Simulation summary

Crystal & Case & Functional & Remark & log10 of the adsorption rate ratio Ru(0001)/chlorinated Si$_3$N$_4$ at 150 °C & log10 of the adsorption rate ratio Ru(0001)/chlorinated Si$_3$N$_4$ at 250 °C & log10 of the adsorption rate ratio Ru(0001)/chlorinated Si$_3$N$_4$ at 350 °C \\
\hline
bare Ru(0001) versus β-Si3N4(0001) with 6.0 Cl and 6.0 NH per nm² & initial uptake of tricarbonyl(2,3-dimethylbutadiene)ruthenium with no inhibitor, precursor at 10 Pa & transition-state theory on rev-vdW-DF2//r2SCAN+rVV10 (no better than guessing on published processes) & this method missed its lab check on sticking probabilities; first steps on ideal surfaces, not a film's selectivity; this approach missed its lab check on selectivity; uptake on Ru(0001) may be too high & 20.1 & 17.1 & 15.0 \\